{"compound": "non-crystalline SiCN hydrogenated to 21 at.% H (cell formula Si46N32C26H28)", "system": "one Kr atom, most stable location in one simulation box, center-to-nearest-atom distance in undisturbed glass: 2.54 Å, shortest contact: Kr···H 2.60 Å", "method": "r2SCAN on r2SCAN+rVV10 geometries", "remark": "not checked against measurements; the glass is a bond-switching model", "dissolution energy (referenced to the free gas, negative if favorable) [eV]": -0.04}
{"compound": "Rh", "space_group": "Fm-3m", "system": "interstitial Cl, most stable site, Cl next to 6 Rh, Cl taken from HCl with release of H2", "method": "RPBE on rescaled r2SCAN geometries", "remark": "not checked against measurements; the small cell strains the interstitial, raising its energy", "solution energy without ZPE correction [eV]": 6.21, "E_sol incl. r2SCAN ZPE [eV]": 6.24}
{"compound": "ScAl3", "space_group": "Pm-3m", "system": "nickel substituting for aluminum (Ni_Al), element-rich limits at μi = μi(pure element) or where a vacancy formation energy reaches zero, other compounds neglected", "method": "DFT (r2SCAN)", "remark": "not checked against measurements", "dissolution energy of Ni from bulk Ni (Al-rich) [eV]": -0.21, "dissolution energy of Ni from bulk Ni (Sc-rich) [eV]": -0.86}
{"compound": "Mo_i in amorphous AlN", "system": "charge state q = +2, electron chemical potential at midgap, average over the cells' most stable sites", "method": "r2SCAN+rVV10 on r2SCAN geometries", "remark": "not checked against measurements; a learned potential made the glass", "solution energy referenced to bulk Mo [eV]": 3.60, "solution energy relative to an isolated Mo atom [eV]": -2.38}
{"compound": "Mo_i in amorphous Zr2Al2O7", "system": "charge state q = +1, electron chemical potential at midgap, average over the cells' most stable sites", "method": "HSE06 on r2SCAN geometries", "remark": "not checked against measurements; a learned potential made the glass", "solution energy relative to an isolated Mo atom [eV]": -2.90}
{"compound": "Ti_i in amorphous TaN", "system": "relaxed from the largest voids, site-averaged", "method": "RPBE on r2SCAN geometries", "remark": "not checked against measurements; a learned potential made the glass", "solution energy referenced to bulk Ti [eV]": -0.77}
{"compound": "AlNi", "space_group": "Pm-3m", "system": "rhodium substituting for aluminum (Rh_Al)", "method": "PBEsol on r2SCAN geometries", "remark": "not checked against measurements", "Rh impurity formation energy, referenced to bulk Rh and bulk Al [eV]": 1.22}
{"compound": "Ru_i in amorphous AlN", "system": "charge state q = +2, electron chemical potential at midgap, average over the cells' most stable sites", "method": "DD-PBE0 on r2SCAN geometries", "remark": "not checked against measurements; a learned potential made the glass", "solution energy relative to an isolated Ru atom [eV]": -2.18}
{"compound": "Ir", "space_group": "Fm-3m", "system": "interstitial C, most stable site, C next to 6 Ir, C taken from diamond", "method": "r2SCAN+rVV10 on rescaled r2SCAN geometries", "remark": "the same calculation in r2SCAN missed its lab check on heats of solution", "solution energy without ZPE correction [eV]": 2.82}
{"compound": "ZrN", "space_group": "Fm-3m", "system": "Cl at a vacancy trap on the N sublattice, Cl adjacent to 6 Zr and 12 N, including the cost of creating the vacancy, HCl as Cl source with H2 as by-product, elemental reservoir for the removed N", "method": "DFT (r2SCAN)", "remark": "not checked against measurements", "solution energy without ZPE correction [eV]": 5.26, "ZPE-corrected solution energy [eV]": 5.28}
{"compound": "RhSi", "space_group": "Pnma", "system": "N at a vacancy trap on the Rh sublattice, N adjacent to 3 Si and 1 Rh, including the cost of creating the vacancy, NH3 as N source with H2 as by-product, elemental reservoir for the removed Rh", "method": "RPBE on rescaled r2SCAN geometries", "remark": "not checked against measurements", "solution energy without ZPE correction [eV]": 3.93, "E_sol incl. r2SCAN ZPE [eV]": 3.53}
{"compound": "CuAl2", "space_group": "I4/mcm", "system": "C trapped at a vacancy of Al, C next to 4 Al, including the vacancy's formation, C taken from CH4 with release of H2, removed Al referred to the pure element", "method": "PBEsol on rescaled r2SCAN geometries", "remark": "not checked against measurements", "solution energy without ZPE correction [eV]": 3.94, "E_sol incl. r2SCAN ZPE [eV]": 3.39}
{"compound": "Ti3SiC2", "space_group": "P6_3/mmc", "system": "cobalt substituting for silicon (Co_Si)", "method": "PBEsol on r2SCAN geometries", "remark": "not checked against measurements", "Co impurity formation energy, referenced to bulk Co and bulk Si [eV]": 1.58}
{"compound": "single K interstitial in a-C:H with 36% H content", "system": "charge state 0, averaged over the lowest-energy site in each cell", "method": "r2SCAN+rVV10 on r2SCAN geometries", "remark": "not checked against measurements; the glass is a bond-switching model; the glass settled further in some cells; charge or spin leaves the guest in some cells; an electronic state is unsure", "solution energy referenced to bulk K [eV]": -0.13, "solution energy relative to an isolated K atom [eV]": -1.05}
{"compound": "glassy phosphosilicate network of composition Si32P4O74 with 0.125 P atoms per Si", "system": "one NH3 molecule, most stable location in one simulation box, center-to-nearest-atom distance in undisturbed glass: 2.26 Å, shortest contact: N···Si 2.00 Å", "method": "r2SCAN on r2SCAN+rVV10 geometries", "remark": "not checked against measurements; the glass is a bond-switching model", "dissolution energy (referenced to the free gas, negative if favorable) [eV]": -0.56}
{"compound": "TaB2", "space_group": "P6/mmm", "system": "interstitial Al", "method": "RPBE on r2SCAN geometries", "remark": "not checked against measurements; it pushes an atom of B off its site", "solution energy of Al relative to bulk Al [eV]": 7.78}
{"compound": "interstitial Mg in organosilicate glass (SiCOH) with a methyl-to-Si ratio of 1", "system": "charge state 0, averaged over the lowest-energy site in each cell", "method": "DD-PBE0 on r2SCAN geometries", "remark": "not checked against measurements; the glass is a bond-switching model", "solution energy relative to an isolated Mg atom [eV]": -0.38}
{"compound": "In_i in amorphous Ta2O5", "system": "charge state q = +2, electron chemical potential at midgap, average over the cells' most stable sites", "method": "DD-PBE0 on r2SCAN geometries", "remark": "not checked against measurements; a learned potential made the glass", "solution energy relative to an isolated In atom [eV]": -2.91}
{"compound": "La_i in amorphous Si2N2O", "system": "charge state q = +1, electron chemical potential at midgap, average over the cells' most stable sites", "method": "HSE06 on r2SCAN geometries", "remark": "not checked against measurements; a learned potential made the glass; the guest binds to a flaw of the glass in some cells; the glass settled further in some cells", "solution energy relative to an isolated La atom [eV]": -6.62}
{"compound": "RuAl", "space_group": "Pm-3m", "system": "Sn on Ru's site", "method": "RPBE on r2SCAN geometries", "remark": "not checked against measurements; may not be converged with the cell's size", "Sn impurity formation energy, referenced to bulk Sn and bulk Ru [eV]": 1.24}
{"compound": "Mo", "space_group": "Im-3m", "system": "interstitial H, most stable site, H next to 4 Mo, H taken from H2 gas", "method": "r2SCAN+rVV10 on rescaled r2SCAN geometries", "solution energy without ZPE correction [eV]": 0.59, "E_sol incl. r2SCAN ZPE [eV]": 0.70}
{"compound": "interstitial Sb in organosilicate glass (SiCOH) with a CH3/Si ratio of 2/3", "system": "charge state 0, averaged over the lowest-energy site in each cell", "method": "DFT (r2SCAN)", "remark": "not checked against measurements; the glass is a bond-switching model", "solution energy referenced to bulk Sb [eV]": 2.10, "solution energy relative to an isolated Sb atom [eV]": -0.44}
{"compound": "AlCo", "space_group": "Pm-3m", "system": "B at a vacancy trap on the Al sublattice, B adjacent to 8 Co and 6 Al, including the cost of creating the vacancy, B2H6 as B source with H2 as by-product, elemental reservoir for the removed Al", "method": "RPBE on rescaled r2SCAN geometries", "remark": "not checked against measurements; run without spin, though r2SCAN would give the crystal moments", "solution energy without ZPE correction [eV]": 2.17, "E_sol incl. r2SCAN ZPE [eV]": 1.78}
{"compound": "Nb2N", "space_group": "P-31m", "system": "tungsten substituting for niobium (W_Nb), element-rich limits at μi = μi(pure element) or where a vacancy formation energy reaches zero, other compounds neglected", "method": "RPBE on r2SCAN geometries", "remark": "not checked against measurements", "dissolution energy of W from bulk W (Nb-rich) [eV]": 1.24, "dissolution energy of W from bulk W (N-rich) [eV]": 0.02}